Ir₃Si [I4/mcm], compare: mixture
functional: RPBE against the same mixture
energy in RPBE above the mixture of its competing phases: 16 meV per atom

La(OH)₃·5H₂O [Cm], compare: mixture
functional: RPBE against the same mixture
energy in RPBE above the mixture of its competing phases: 2 meV per atom

KNa2Sb [Fm-3m], compare: mixture
functional: RPBE against the same mixture
energy in RPBE above the mixture of its competing phases: 17 meV per atom

O₁₅Se₇Sr [Pm], compare: mixture
functional: RPBE against the same mixture
energy in RPBE above the mixture of its competing phases: 12 meV per atom

Ba2Pt3O8 [C2/m], compare: mixture
functional: RPBE against the same mixture
energy in RPBE above the mixture of its competing phases: 4 meV per atom

Mg3CdS4 [Pmn21], compare: mixture
functional: RPBE against the same mixture
energy in RPBE above the mixture of its competing phases: -22 meV per atom

CsF₃Ge [R3m], compare: mixture
functional: RPBE against the same mixture
energy in RPBE above the mixture of its competing phases: 5 meV per atom

B₆CaNi₂Sm₄ [R3̄m], compare: mixture
functional: RPBE against the same mixture
energy in RPBE above the mixture of its competing phases: 64 meV per atom

Ag₄InSm [F4̄3m], compare: mixture
functional: RPBE against the same mixture
energy in RPBE above the mixture of its competing phases: 8 meV per atom

Ba₃MoO₆ [P2₁/c], compare: mixture
functional: RPBE against the same mixture
energy in RPBE above the mixture of its competing phases: 32 meV per atom

F₃KPb [R3c], compare: mixture
functional: RPBE against the same mixture
energy in RPBE above the mixture of its competing phases: -28 meV per atom

Be₄MgSe₄Te [P2₁], compare: mixture
functional: RPBE against the same mixture
energy in RPBE above the mixture of its competing phases: 46 meV per atom

CuSbSr [P6₃/mmc], compare: mixture
functional: RPBE against the same mixture
energy in RPBE above the mixture of its competing phases: -65 meV per atom

Hf₃Ni₃Sb₄ [I4̄3d], compare: mixture
functional: RPBE against the same mixture
energy in RPBE above the mixture of its competing phases: 27 meV per atom

PbLuO2F [Pnma], compare: mixture
functional: RPBE against the same mixture
energy in RPBE above the mixture of its competing phases: 39 meV per atom

Cu₂MgO₄ [Fd3̄m], compare: mixture
functional: RPBE against the same mixture
energy in RPBE above the mixture of its competing phases: 108 meV per atom

chromium carbodiimide (Cr₂(CN₂)₃) [R3̄c], compare: mixture
functional: RPBE against the same mixture
energy in RPBE above the mixture of its competing phases: 152 meV per atom

KNi₂Se₂ [I4/mmm], compare: mixture
functional: RPBE against the same mixture
energy in RPBE above the mixture of its competing phases: 74 meV per atom

Y2Pt3Si [P-1], compare: mixture
functional: RPBE against the same mixture
energy in RPBE above the mixture of its competing phases: 32 meV per atom

IrNiW [P2₁/m], compare: mixture
functional: RPBE against the same mixture
energy in RPBE above the mixture of its competing phases: 22 meV per atom

I-copper tungsten sulfide [I4̄2m], compare: mixture
functional: RPBE against the same mixture
energy in RPBE above the mixture of its competing phases: -70 meV per atom

chromium trioxide (CrO₃) [Ama2], compare: mixture
functional: RPBE against the same mixture
energy in RPBE above the mixture of its competing phases: -299 meV per atom

ordered W₀.₅Mo₀.₅Te₂ [Pmma], compare: mixture
functional: RPBE against the same mixture
energy in RPBE above the mixture of its competing phases: 13 meV per atom

PbPt₂Y [P6₃/mmc], compare: mixture
functional: RPBE against the same mixture
energy in RPBE above the mixture of its competing phases: 77 meV per atom

LiAl(CO3)2 [R-3], compare: mixture
functional: RPBE against the same mixture
energy in RPBE above the mixture of its competing phases: 67 meV per atom

MoRb₂Se₄ [Pnma], compare: mixture
functional: RPBE against the same mixture
energy in RPBE above the mixture of its competing phases: -57 meV per atom

Sn3Ge2O10 [P21/c], compare: mixture
functional: RPBE against the same mixture
energy in RPBE above the mixture of its competing phases: 56 meV per atom

GaSb₂Sm [C222₁], compare: mixture
functional: RPBE against the same mixture
energy in RPBE above the mixture of its competing phases: 65 meV per atom

Sr(OH)F·H₂O [Pmc2₁], compare: mixture
functional: RPBE against the same mixture
energy in RPBE above the mixture of its competing phases: 31 meV per atom

InTm₂ [P6₃/mmc], compare: mixture
functional: RPBE against the same mixture
energy in RPBE above the mixture of its competing phases: -8 meV per atom

ZnBe5N4 [P3m1], compare: mixture
functional: RPBE against the same mixture
energy in RPBE above the mixture of its competing phases: 54 meV per atom

Ba2NdBiO6 [P21/c], compare: mixture
functional: RPBE against the same mixture
energy in RPBE above the mixture of its competing phases: -36 meV per atom